Calculated properties

1. BaLaO₂ (space group Fd3̄m): DFT-r2SCAN volume 18.9 Å³/atom